Calculated properties

| Crystal | Symmetry | Functional | Remark | Enthalpy of mixing ΔH_mix with respect to pure P63/mmc silicon and P63/mmc germanium [meV/atom] |
|---|---|---|---|---|
| Si7Ge | Cm, No. 8 | LDA | doubtful: it includes the strain energy of another functional's geometry | 5.906 |
| SiGe | Cmc2_1, No. 36 | GFN1-xTB (tight binding) | - | -49.60 |